{"formula": "methylated amorphous SiO2 as a model for SiOCH, with 2.8 Si–CH3 nm⁻² and 1.4 OH nm⁻²", "case": "reaction PhSH → SPh* + H* (by S-H scission, opening one of the surface's Si-O bonds; PhSH = benzenethiol), 1.45 nm² cell", "xc": "r2SCAN+rVV10", "remark": "one patch of a glass that a learned potential made; the saddle may be that of another motion; the slab may have a lower form", "dTS(H–O) of the bond formed in the reaction [Å]": 0.97, "dTS(S–Si) of the bond formed in the reaction [Å]": 2.26, "S–H separation at the saddle point for the bond that breaks [Å]": 2.74, "O–Si separation at the saddle point for the bond that breaks [Å]": 1.88, "lower bound on the magnitude of the imaginary vibrational frequency at the transition state [1/cm]": 54}